Calculated properties

zincblende carborundum, carbon divacancy (V_C–V_C), 3C stacking, Q = +1 e, electron spin 1/2, symmetry ≈ Cs
functional: r²SCAN on HSE06 geometries
net spin on all the C atoms: 0.35 electrons
net spin on all the Si atoms: 0.65 electrons

α-quartz silicon(IV) oxide (space group P3221, #154), carbon–tin complex (C_Si–Sn_Si), defect charge +1, electron spin 1/2, point symmetry ~C1
functional: DFT-HSE06
net spin on all the C atoms: 0.00 electrons
net spin on all the O atoms: 1.00 electrons
net spin on all the Si atoms: 0.00 electrons
net spin on all the Sn atoms: 0.00 electrons

C (space group Fd-3m), Cu on C's site, charge 0, spin 3/2, about Td symmetry
functional: PBEsol on HSE06 geometries
net spin on all the C atoms: 2.30 electrons
net spin on all the Cu atoms: 0.70 electrons

diamond cubic Si (space group Fd-3m), Pt on Si's site next to interstitial C, charge +1, spin 1/2, about Cs symmetry
functional: DD-PBE0 on HSE06 geometries
net spin on all the C atoms: 0.50 electrons
net spin on all the Pt atoms: 0.01 electrons
net spin on all the Si atoms: 0.49 electrons

o-hafnium(IV) oxide (space group Pca21, #29), oxygen-site carbon (C_O), net charge +3, electron spin 1/2, host O site with 4 bonds to Hf averaging 2.18 Å, symmetry close to C1
functional: PBEsol on HSE06 geometries
remark: the electron may be partly the host's own
net spin on all the C atoms: 0.52 electrons
net spin on all the Hf atoms: 0.17 electrons
net spin on all the O atoms: 0.30 electrons

β-trisilicon tetranitride, carbon at an interstitial site (C_i), +3 charge state, S = 1/2, symmetry close to Cs
functional: DD-PBE0 on HSE06 geometries
net spin on all the C atoms: 0.55 electrons
net spin on all the N atoms: 0.34 electrons
net spin on all the Si atoms: 0.11 electrons